DFT results

compound; case; method; remark; binding energy Eb of the carbon 1s level with respect to the vacuum level of the surface without adsorbates (calibrated to one measured line) [eV]
Cl:Si0.5Ge0.5(100)-(2×1) with both atoms of every dimer singly Cl-terminated; "C atom (in C4H10Ga; bonded to 3 H and C; one of 2 alike) of reacted GaEt3 (split into C4H10ClGa (with Cl from the slab, on Cl) and C2H5 (on Ge)), adsorbed at an areal density of 0.82/nm²"; HSE06 ΔSCF on r2SCAN+rVV10 geometries; "its lab check passed, but had no case like this; one random arrangement of the alloy; other products may be lower"; 290.08